We ran HSE06 on a 2D sheet of Cl2 Ni1 (P6<sub>3</sub>mc, No. 186) (3 monolayers) and found that its largest atomic spin magnetic moment is 1.604 μ_B. We ran HSE06+D3(BJ) on As2 S5 (C2/c, No. 15) and found that its computed largest gap near E<sub>F</sub> is 2.211 eV and its computed HOMO-LUMO energy gap ΔE<sub>HL</sub> is 2.211 eV. When As2 S5 (amorphous) is measured, the optical gap is 2.2 eV (optical absorption edge). When B2 P1 Sb1 (R3m, No. 160) is calculated with r²SCAN, the cell parameter a is 3.469 angstrom, the c lattice constant is 17.08 angstrom, the crystal density is 4.880 g/cm3, the average nearest-neighbor distance is 2.033 angstrom and the shortest interatomic distance d<sub>min</sub> is 1.929 angstrom. We ran HISS on V substituting for Ta (site 4 of 5) in Ta7Mo (Pmmm) (1 in 28) and found that its DOS within ~0.4 eV of E<sub>F</sub> is 0.877 states/eV per atom. We ran HSE06 on a neutral Cs interstitial in Cs2Cd2AsBi (P4mm) (24-atom cell, from the pure elements) (remark: doubtful: it includes the strain energy of another functional's geometry) and found that its defect formation energy is 2.14 eV. When NiPt2Ag5 (Cmmm) is calculated with r²SCAN, the DOS within ~0.4 eV of E<sub>F</sub> is 0.496 states/eV per atom, the spin polarisation in the vicinity of the Fermi level is -42.40 %, the VRH shear modulus G is 33.16 GPa, the aggregate Young's modulus Y (VRH) is 92.18 GPa, the largest atomic spin magnetic moment is 0.884 μ_B and the mixing energy relative to Pt<sub>3</sub>Ag<sub>5</sub> and Ni<sub>3</sub>Ag<sub>5</sub> in the Cmmm structure is -41.11 meV per atom. We ran HSE06 on the neutral point defect V<sub>O</sub> (next to 2 Fe and 2 Ni) in inverse spinel NiFe<sub>2</sub>O<sub>4</sub> (Imma, No. 74) (pure-element reservoirs, 28-atom supercell) (remark: doubtful: it includes the strain energy of another functional's geometry) and found that its defect formation energy is 3.47 eV. We ran PBEsol on a film with its surfaces parallel to the (010) planes of Ba5 In2 Zn1 (~7 Å thick, indexed on the ordered crystal's axes, outermost Ba replaced by La) and found that its vacuum work function is 2.60 eV.